DFT results

MACE-MPA-0+D3(BJ) (machine-learned potential) predicts that YAlO3 (space group R32) (remark: without LO-TO splitting) has a maximum zone-center phonon frequency (no LO-TO splitting) of 692 1/cm.